Simulation summary

Meep, on r2SCAN predicts that Ni3AlO6 [P-3m1] has an extinction ratio of the wire grid at 248 nm of 19.3 dB and a 248 nm transmittance as a wire-grid polarizer of 45 %.

r2SCAN gives the CaNdB₁₂ (100) surface [Fm3̄m, cubic] a vacuum work function of 4.05 eV.

r2SCAN gives La₂ZnPdO₆ [P2₁/c, monoclinic] a cell volume per atom of 12.5 Å³/atom.

r2SCAN+rVV10 predicts that the In₅As₃Se₃ (110) surface [Cm, monoclinic] (remark: may be polar) has a surface energy σ of 0.70 J m-2.

r2SCAN+rVV10 gives Ag₂CuSbTe₄ [I4̄2m, tetragonal] a hyperbolic bandwidth of 0.00 eV, a chroma in the L*a*b* color space of 6, a CIELAB lightness of 63.9, an a* of -5, a CIELAB yellow-blue coordinate b* of 0.0 and a smallest principal value of ħω_p of 1.70 eV.

r2SCAN with independent particles and HSE06's gap, at long wavelengths predicts that BaSb2O6 [P-31m] (gap: HSE06, wavelength: 589, thickness: 500) has an index of refraction n(λ → ∞) at the independent-particle level of 1.78 and a static birefringence Δn (IPA) of 0.029.

BSE on r2SCAN gives YBi₂O₄I [P4/mmm, tetragonal] an O K-edge XLD of 1.00 Mb and a redshift of the first oxygen K-edge peak from the conduction band onset by the Bethe-Salpeter equation of -0.9 eV.

r2SCAN gives Sc₃Rh₄Cu [P4/mmm, tetragonal] (spin-orbit: if heavy) a lowest principal value of ρe-ph at 300 K from r2SCAN with any correction for spin-orbit interaction of 10.27 μΩ cm, a ratio of worst-direction to best-direction resistivity in r2SCAN, after any SOC correction of 1.24, a r2SCAN Ziman electron-phonon resistivity at 77 K, SOC-corrected where applicable of 2.06 μΩ cm, a relative temperature coefficient of the electron-phonon resistivity, d(ln ρ)/dT, at 300 K of 0.356 % per K, a τ_Drude (300 K, r2SCAN, SOC-corrected where applicable) of 19.6 fs and an unscreened plasma frequency (r2SCAN, spin-orbit corrected where applicable) of 4.60 eV.